DFT results

At the r2SCAN+rVV10 level, ordered Mg0.5Hg0.5Te (space group P-4m2) shows an electron effective mass in the ab plane of 0.11 m₀ and a me* along c of 0.14 m₀.